Simulation summary

1. amorphous InGaZnO₄ slab bearing 6.9 OH per square nanometer of surface, band of the Ga-O stretch of OH bonded to Ga (one mode per cell) at the reacting site after the step O-SiH2(NEt2)* + H2O → O-SiH2(OH)* + HNEt2 (earlier: SiH2(NEt2)2 binds at O-H and loses NEt2 as HNEt2), 1.2 nm² surface cell: rev-vdW-DF2 (remark: such values missed their lab check in r2SCAN+rVV10; one small patch, and a learned potential made the glass; the product may have lower forms) wave number (harmonic) 581 cm⁻¹
2. Pt at the Σ7 (21-30)[0001] symmetric tilt grain boundary in hcp Ru, substituting for Ru 0.8 Å from the boundary plane, one solute atom per 0.61 nm²: DFT-r2SCAN (remark: this method missed its lab check) energy of the segregated solute minus that of the solute on a substitutional site in bulk Ru -0.15 eV
3. adsorbate-free Cu(100) surface, ordered monolayer of the amine C10H6F17N (R-NH2 → RNH2*, R = 1H,1H,2H,2H-perfluorodecyl), 3.16 molecules/nm², 1 per cell: rev-vdW-DF2 (remark: this kind of calculation missed its lab check; such changes were mostly too negative) change in work function after coating (Δφ) -0.79 eV
4. bare GaAs(111)B surface in its (2×2) phase, reaction GaCl3(g) → GaCl2* + Cl* (dissociative adsorption) at two atoms of one trimer (bare As and bare As), 1.66 nm² supercell: rev-vdW-DF2//r2SCAN+rVV10 (remark: not checked against measurements) E_ads before reaction (negative = bound) -0.78 eV, E(product) − E(separated reactants) -0.35 eV
5. diamond cubic Si, S_Si-Sn_Si pair, charge +1, spin 1/2, about C3v symmetry, nucleus: S with 3 Si at 2.41 to 2.42 Å and 1 Sn at 2.65 Å, part of the defect, 2.41 Å from the atom with the most spin: PBEsol on HSE06 geometries (remark: probably depends on the cell's size) ³³S NQCC 6.51 MHz, site spin magnetisation (Voronoi-cell integration) 0.048 electrons
6. amorphous GeS2, reaction S-S + CH3OH → S-OCH3 + H-S of one molecule with one S-S bond, at one 2.06 Å bond picked for a low transition state, with the attacked S bonded to 1 S and 1 Ge, and the leaving S to 1 S and 1 Ge at an angle of 93° to the bond: r2SCAN on r2SCAN+rVV10 geometries (remark: the same calculation in r2SCAN+rVV10 missed its lab check on reaction energies; a learned potential made the glass) product-state energy with the free molecule plus empty glass as the zero of energy (negative = more stable) 1.07 eV
7. α-cristobalite SiO2(101) with 4.9 single silanols per nm², band of the Mo-O stretch of OH bonded to Mo (mixed with the torsion of OH bonded to Mo; 2 modes per cell) at the reacting site after the step O-MoOCl3* + H2O → O-MoOCl2(OH)* + HCl (earlier: MoOCl4 binds at O-H and loses Cl as HCl), 1.6 nm² cell: DFT-PBEsol (remark: such values missed their lab check in r2SCAN+rVV10; the product may have lower forms; less sure, as it couples to atoms that were held) ω_harm (intensity-weighted mean) 784 cm⁻¹
8. the reaction CH3C(O)2CHC(C)O* → CH3C(O)O* + CHC(C)O* on Ir(100): r2SCAN+rVV10//rev-vdW-DF2 (remark: not checked against measurements) reaction energy E_rxn, non-interacting separate adsorbates -0.75 eV
9. reaction Mo(cyclo[CCHCHCHCH])(Cp)* → Mo(Cp)* + cyclo[CCHCHCHCH]* on Mo/N-terminated β-Mo2N(001): r2SCAN+rVV10//rev-vdW-DF2 (remark: the same calculation in rev-vdW-DF2 missed its lab check; an adsorbate's ring lies on the surface, and has nearly left its metal; the saddle has no imaginary mode on a rigid slab; the barrier may be too low, as DFT didn't follow the whole path; the barrier may be far too high, as the path may not begin at the reactant's lowest pose) activation barrier relative to the adsorbed reactant 1.40 eV
10. amorphous Ga-Zn-O with Ga:Zn = 1:2, O atom (of those within 4 Å) whose 1s level changes most at an O vacancy (charge 0): LAK ΔSCF on r2SCAN geometries (remark: not checked against measurements; a learned potential made the glass; some sites include a lasting rearrangement of the glass) average O 1s BE shift for the 5 sites with 1 Ga and 3 Zn nearest neighbors (vs. the O mean in the defect-free film) -0.25 eV, mean shift in O 1s core-electron binding energy (ΔCEBE) across the 8 sites whose first coordination shell is 4 Zn, measured from the O average in the defect-free film -0.51 eV
11. reaction Cu(dmap)2* → Cu(CH3N(CH3)CH2C(CH3)O)(dmap)* + H* on Al-terminated θ-CuAl2(001) precovered with 15.9 Al per nm², 1.83 nm² cell, dmap: 1-dimethylamino-2-propoxide: r2SCAN+rVV10//rev-vdW-DF2 (remark: the same calculation in rev-vdW-DF2 missed its lab check on clean surfaces' barriers; the clean surface was searched harder than the layer; it binds differently on the clean surface) ETS(covered) − ETS(clean), both relative to the gas phase 0.45 eV
12. GaAlAs₂ (space group P-4m2) with 12.5% of the Ga atoms replaced by C (1.4×10²¹ cm⁻³), chemically ordered alloy, periodic neutral impurities, r2SCAN lattice of the undoped host, spin-orbit coupling neglected: HSE06 on r2SCAN geometries (remark: not checked against measurements; its carriers are neither clearly free nor bound) theoretical average energy above Ev of the dopant-induced gap band in the majority-spin channel 1.35 eV, theoretical offset from the valence band maximum to the bottom of the majority-spin in-gap dopant band 0.66 eV, theoretical upper edge of the majority-spin impurity band in the gap, measured from the valence band maximum 1.46 eV, filling fraction of the dopant-induced majority-spin band in the gap 75 %, projection of the spin-up (majority) in-gap impurity band onto the C atom 21 %, proportion of the impurity-induced majority-spin gap states on the carbon atom's nearest neighbours 37 %
13. amorphous 2:1:2 indium-gallium-zinc oxide, O atom (bonded to 2 In and 1 Zn; 1.98 Å from the defect) at interstitial H (charge +1; as a hydroxyl; nearest metals Zn at 2.4 Å, Zn at 2.5 Å, Zn at 2.5 Å, In at 2.6 Å and In at 3.0 Å): DFT-r2SCAN (remark: such values missed their lab check; a learned potential made the glass; includes a lasting rearrangement of the glass) C_Q(¹⁷O) 4.98 MHz, electric field gradient asymmetry parameter 0.75
14. the aqueous cleavage of the Ge-Si bond of Ge(OH)-Si at a corner of a ten-atom cage cut from silicon and capped with H, as on a (111) face, with Si elsewhere (a cluster model of SiGe) by water, 3 further explicit waters, in pure water, direct path with no adduct: ωB97M-V/SMD//B3LYP-D4 (remark: this method missed its lab check) reactant-complex free energy at 25 °C, referenced to the free reactants 13.6 kJ/mol, Gibbs energy at 25 °C of the activated complex (forming Ge···O, breaking Ge···Si, transfer of H) minus that of the isolated reactants 150.5 kJ/mol, free energy of the product complex with respect to the isolated reactants at 25 °C 16.2 kJ/mol
15. Ru(cyclo[CCHCHCHCHCH])(chd) adsorbed on Al/Ru-terminated RuAl(110), chd: 1,3-cyclohexadiene: rev-vdW-DF2 (remark: an adsorbate's ring lies on the surface, and has nearly left its metal) net QTAIM charge on the adsorbate -0.88 e, adsorption-induced work function change at a coverage of one adsorbate per 1.77 nm² -0.74 eV, highest adsorbate normal-mode frequency (harmonic approximation) 3094 cm⁻¹
16. Ge-I, Cᵢ center, at the measured lattice, charge +1, spin 1/2, about C2v symmetry, nucleus: Ge with 4 Ge at 2.44 to 2.45 Å, 7.31 Å from the atom with the most spin, mean of 4 alike: PBEsol on HSE06 geometries site spin magnetisation (Voronoi-cell integration) 0.006 electrons
17. interstitial H near the interface of SiO₂ on the polar faces of Al₀.₂₅Ga₀.₇₅N, SiO₂ on N-face Al₀.₂₅Ga₀.₇₅N(0001̄), interface 2, 4.8 Å deep in the Al₀.₂₅Ga₀.₇₅N, 1 N neighbours for q = +1, 3 Al for q = -1: DFT-r2SCAN (remark: one site in one model; the same calculation in HSE06 missed its lab check) spacing of the (q/q−1) and (q+1/q) charge transition levels, U_eff = ε(q/q−1) − ε(q+1/q), at q = 0 -1.89 eV
18. CH2 adsorbed on Si-terminated IrSi(011) (axes b < a < c) precovered with 8.9 CH3 per nm², supercell area of 1.57 nm²: rev-vdW-DF2 (remark: this method missed its lab check on clean surfaces; the layer has a lower arrangement that the search missed) formation energy relative to CH₄(g) and H₂(g) 1.06 eV, change in adsorption energy relative to the clean surface (positive = weaker binding) 0.35 eV
19. added hydrogen atom in amorphous Ta₇₅Si₂₅, ZPE-uncorrected, 1.84, 1.87 and 1.87 Å from nearby tantalum atoms, at the highest TS of one cell's lowest-barrier percolating path: DFT-r2SCAN (remark: this method missed its lab check on diffusion barriers; for H in metallic glasses such barriers are mostly above the measured ones; a learned potential made the glass) permeation activation energy (per atom, referenced to gas-phase H₂) 0.09 eV, diffusion activation energy ED 0.60 eV
20. vitreous SrTiO₃, reaction Sr-O + H2 → Sr-H + H-O of one molecule with one Sr-O bond, for cleavage of one typical Sr–O bond of length 2.36 Å, Sr center bound to 8 O, departing O bound to 1 Ti and 3 Sr, angles at O of 102°, 110° and 118° to the bond: rev-vdW-DF2 on r2SCAN+rVV10 geometries (remark: barely checked against measurements; a learned potential made the glass; other bonds change too; probably about 0.2 eV too low, to judge by coupled cluster on molecules; the search is unsure in glasses with a metal; reducing the cations instead may be far more favourable; the attacked bond doesn't fully break) transition state energy ETS (referenced to the free gas and pristine glass) 1.82 eV
21. β-phase Si₃N₄ (0001) surface with areal densities of 6.0 NH₂/nm² and 6.0 NH/nm², band of the antisymmetric Si-N stretch of N bonded to Hf and two Si (one mode per cell) at the reacting site after the step N-H* + N-HfCl3* → (N)2HfCl2* + HCl (earlier: HfCl4 binds at N-H and loses Cl as HCl), 1.5 nm² surface cell: r2SCAN+rVV10 (remark: such values missed their lab check in r2SCAN+rVV10; the product may have lower forms) wave number (harmonic) 1103 cm⁻¹, harmonic vibrational frequency upon H-to-D isotopic substitution 1103 cm⁻¹
22. elementary step Al(CH₃)₃* → Al(CH₃)₂* + CH₃* on NiAl(110) (Al/Ni termination) precovered with 3.2 PF₃ per nm², supercell area of 0.94 nm²: rev-vdW-DF2 d(Al–C) at the transition state for the bond being cleaved 2.77 Å, magnitude of the imaginary frequency at the transition state in the rigid-slab approximation 53 cm⁻¹, net atomic Bader charges summed over the adsorbate in the transition state 0.31 e, ΔE_ZPE‡ for the forward reaction -0.01 eV
23. protolytic elimination of HBr from MoO₂Br₂ + CH₃SH to form MoO₂(CH₃S)Br in the gas phase: ωB97X-D3(BJ) ΔS‡(298 K, 1 bar) relative to separated reactants on the singlet surface -164.2 J/(mol K), vibrational zero-point component of Δ‡H on the singlet PES referenced to the separated reactants -5.6 kJ/mol
24. thermal ALD of W on W(110) from WH2Cp2, then O2, then NH3, doses: 10 Pa for 2 s then 100 Pa for 10 s then 100 Pa for 10 s, with 5 s purges: a mean-field microkinetic model on RPBE//rev-vdW-DF2 (worse than guessing on published processes) (remark: this model missed its lab check; the precursor already loosens a ligand as it lands; the model has no sink for the precursor's carbon, so any that stays limits growth; saturation is unsure, as dense layers rebuild the surface; self-limited growth) net areal density of W atoms added per cycle at 400 °C 1.4 atoms/nm²
25. bare molybdenum (110) substrate, band of the antisymmetric Mo-C stretch of C bonded to three Mo and O (mixed with the skeletal bend at C bonded to three Mo and O; one mode per cell) at the reacting site after the step W(CO)6 → W(CO)5* + CO*, 1.1 nm² surface cell: r2SCAN+rVV10 (remark: not checked against measurements; the product may have lower forms) absolute IR intensity A per cell (E-field perpendicular to the surface) 0.1 km/mol
26. MoO₂I adsorbed on the (110) facet of tetragonal-phase MoSi₂ terminated by molybdenum and silicon: detailed balance with unit sticking on RPBE//rev-vdW-DF2 (remark: the same calculation in rev-vdW-DF2 missed its lab check on binding energies) log10 of the rate constant for desorption in s⁻¹ at 200 °C -15.8, log10 of the rate constant for desorption in s⁻¹ at 300 °C -9.8, log10 of the rate constant for desorption in s⁻¹ at 400 °C -5.6
27. zircon (ZrSiO₄), Al_Si-P_Si pair, charge 0, atom: O with 1 P at 1.54 Å and 2 Zr at 2.22 to 2.37 Å, 1.5 Å from the defect: HSE06 ΔSCF on r2SCAN geometries (remark: such values missed their lab check) EB(O 1s) − EB(O 1s, perfect crystal) 1.13 eV
28. vitreous HfSiO₄, reaction Si-O + CH3OH → Si-OCH3 + H-O of one molecule with one Si-O bond, for one 1.6 Å Si–O bond chosen for a low-energy transition state, attacked Si bonded to 4 O, leaving O bonded to 1 Si and 1 Hf with a bond angle of 151°: r2SCAN+rVV10 (remark: barely checked against measurements; a learned potential made the glass; probably about 0.2 eV too low, to judge by coupled cluster on molecules; the search is unsure in glasses with a metal; the attacked bond doesn't fully break) transition state energy ETS (referenced to the free gas and pristine glass) 0.30 eV
29. ferroelectric orthorhombic HfO₂, C_O-N_O pair, charge +1, at a 4-fold site of O, C1 symmetry, local vibrational mode: the only one, mainly a stretch of N-C: RPBE at r2SCAN's lattice (remark: its lab check passed, but had no case like this) wave number within the harmonic approximation 1309 cm⁻¹
30. slab model of the monoclinic Hf₀.₅Zr₀.₅O₂ (1̄11) surface (P21/c, free-standing, 6 cation layers), Hf–Zr alternating planes, no adsorbates, 2 Ga_Hf + 1 V_O / 44 Å², dopants in cation layer 2 counted from the surface: r2SCAN+rVV10 (remark: not checked against measurements; includes a move of the O vacancy to the surface) ECN_av(Ga) 4.6, average nearest-neighbor bond length of Ga 1.916 Å, average Bader charge on the gallium atoms 1.98 e, Ga–Ga NN distance 3.13 Å, minimum distance r_min from Ga to the O vacancy site 4.63 Å, mean change in the vectors of bonds distant from the dopant sites 0.07 Å
31. single Si vacancy in the near-interface region of HfSiO₄ on (001)-oriented Si, 0.4 Å into the Si from interface 1, the upper (001) face of Si against HfSiO4, at a site bonded to 2 O + 2 Si: DFT-HSE06 (remark: one site in one model; one charge is only metastable; includes a wider rearrangement of the stack; not converged with the cell's size; this method missed its lab check) (0/-2) charge transition level above the VBM of amorphous HfSiO₄ 3.97 eV, CTL (0/-2) depth below the a-HfSiO₄ CBM 1.93 eV
32. B4 ZnO, Ga_Zn-Va_Zn pair, net spin moment: 1 μB for charge 0, 0 μB for charge -1: DFT-r2SCAN (remark: from an extrapolated curve; such barriers missed their lab check, and real ones can be far lower) classical thermal barrier for hole capture from the 1D configuration-coordinate model, starting charge state -1 0.00 eV